Simulation summary

vdW-DF2 gives Sc2ZnSb4 (P-4m2) (+1.6% biaxial strain in the (001) plane, other dimensions held) (remark: doubtful: the k-mesh, or the interpolation on it, may be too coarse) a near-Fermi-level density of states (DOS, window half-width ≈ 0.2 eV) of 0.435 states/eV per atom.

SCAN+rVV10 gives Sc$_2$AuS (No. 63) a near-Fermi-level density of states (DOS, window half-width ≈ 0.2 eV) of 0.470 states/eV per atom.